DFT results

monoclinic rubidium tantalate (C2/m); DFT-r2SCAN; stiffness coefficient c11: 147 GPa; stiffness coefficient c12: 63.8 GPa; stiffness coefficient c13: 53.4 GPa; stiffness coefficient c22: 170 GPa; stiffness coefficient c23: 43.6 GPa; stiffness coefficient c33: 95.1 GPa
Ba4OBr6 (P63mc); r2SCAN+SOC; spin splitting ΔEVB: 0.00 meV; conduction-band spin splitting Δc: 0.00 meV
PtPdP (Pnma); DFT-r2SCAN; imaginary part of the interband dielectric function at 0.5 eV: 101; imaginary part of the interband dielectric function at 0.75 eV: 52; imaginary part of the interband dielectric function at 1 eV: 32; imaginary part of the interband dielectric function at 1.25 eV: 28; imaginary part of the interband dielectric function at 1.5 eV: 29; imaginary part of the interband dielectric function at 2 eV: 20
Sr2ScAg3Sb4 (P-4m2); r2SCAN+rVV10; Sc 3d orbital occupancy per atom: 1.9; DOS-weighted average of E − EF over occupied Sc 3d states: -2.16 eV; Ag 4d orbital occupancy per atom: 9.8; DOS-weighted average of E − EF over occupied Ag 4d states: -5.66 eV; Sb 5s orbital occupancy per atom: 1.7; DOS-weighted average of E − EF over occupied Sb 5s states: -9.97 eV
Y3ScRh4 (P4/mmm); DFT-r2SCAN; average atomic basin volume of yttrium from Bader analysis: 14.4 Å^3; average atomic basin volume of scandium from Bader analysis: 10.5 Å^3; average atomic basin volume of rhodium from Bader analysis: 24.7 Å^3
CaScAs (I4/mmm); DFT-r2SCAN; stiffness coefficient c11: 105 GPa; stiffness coefficient c12: 34.7 GPa; stiffness coefficient c13: 34.7 GPa; stiffness coefficient c33: 123 GPa; stiffness coefficient c44: 39.6 GPa; stiffness coefficient c66: 51.1 GPa
Fr2Se3 (Cmc21); r2SCAN+rVV10; hole effective mass along c: 2.4 m_e; hole effective mass along [100]: 3.8 m_e; mh* (∥ b): 18 m_e
Ga4Cr (Im-3m); DFT-r2SCAN; σ_abs/V for a small spherical nanoparticle in water at λ = 400–700 nm: 7.1 μm²/μm³; σ_abs/V for a small spherical nanoparticle in water at λ = 700–1350 nm: 2.8 μm²/μm³
Sn2RuLa8 (C2/m); DFT-r2SCAN; reflectivity (450 nm): 54 %; reflectivity (550 nm): 55 %; reflectivity (633 nm): 56 %; reflectivity (650 nm): 56 %
Y6PdZn5 (Immm); DFT-r2SCAN; DOS(EF): 0.70 per eV per atom
LiFeMoO4Cl (P21/m); r2SCAN+U; Cl 3p orbital occupancy per atom: 5.7; centre of gravity of the occupied Cl 3p states with respect to the top of the valence band: -2.79 eV
Ti6Bi7LaO24 (P1); DFT-r2SCAN; calculated spin-orbit-corrected direct band-gap energy: 2.87 eV